DFT results

Crystal  Symmetry  Functional  Result  experiment
KSc5Se8 (potassium scandium selenide)  C2/m  r²SCAN+rVV10  conduction-band density-of-states effective mass 2.5 mₑ; electron effective density of states (Nc) at 300 K 9.7e+19 cm⁻³; energy difference between the first and second conduction bands 0.23 eV; hole effective mass 0.55 mₑ; effective hole mass for density of states calculations 0.74 mₑ; effective density of states at the valence band edge at 300 K 1.6e+19 cm⁻³  -
CaIr2Al5  Immm  r²SCAN  hyperbolic bandwidth 0.00 eV; average interband contribution to Im(ε) in the 800–2500 nm range 40  -
K3In2As3 (potassium indium arsenide)  Cmce  r²SCAN+rVV10  centre of gravity of the occupied As 4s states with respect to the top of the valence band -9.69 eV; n(As 4p) per atom summed over filled states 4.1; centre of gravity of the occupied As 4p states with respect to the top of the valence band -1.58 eV  -
C22H42  P-1  r²SCAN+rVV10  average Bader charge of C 0.00 e; average Bader charge of H 0.00 e  -
WSe2 (tungsten selenide)  P63mc  HSE06  theoretical minimum direct energy gap 1.98 eV; theoretical band gap with SOC 1.46 eV; theoretical SOC-corrected minimum direct gap 1.65 eV  WSe2 (2H, P63/mmc): smallest direct gap = 1.71 eV (77 K, A exciton transition energy, exciton binding not added); WSe2 (phase not stated): band gap = 1.2 eV (layer-type structure)
intermetallic NiCu15  P-6m2  r²SCAN  imaginary part of the interband dielectric function at 3 eV 8.4; imaginary part of the interband dielectric function at 5 eV 6.4  -
Y6Zn2Sb (yttrium zinc antimonide)  Immm  r²SCAN  n(Sb 5p) per atom summed over filled states 3.9; centroid of the occupied Sb 5p PDOS (EF = 0) -3.24 eV  -
K11Cd2Sb5 (potassium cadmium antimonide)  P-1  r²SCAN+rVV10  first-neighbor distance r(Cd–Sb) 2.85 Å; first-neighbor distance r(K–Sb) 3.41 Å; K–K nearest-neighbor distance 3.43 Å; first-neighbor distance r(K–Cd) 3.50 Å  -
Zr2TiNbN  P4/mmm  r²SCAN  volume-specific absorption cross-section σ_abs/V of a small sphere in H₂O (400–700 nm) 15 μm²/μm³; volume-specific absorption cross-section σ_abs/V of a small sphere in H₂O (700–1350 nm) 5.0 μm²/μm³  -
Cl4K2NpO2  C2/m  r²SCAN+rVV10  electron band mass 6.40 mₑ  -
TiV2Mo3B4 (titanium vanadium molybdenum boride)  Amm2  r²SCAN  optical dielectric constant (real part, 633 nm) 4.4; absorptive part ε2 of the complex permittivity for 633 nm light 28  -
intermetallic Ta3Zn  P4/mmm  r²SCAN  Ta 5d partial density of states at the Fermi level per eV per Ta atom 0.79; Zn 3d partial density of states at the Fermi level per eV per Zn atom 0.019  -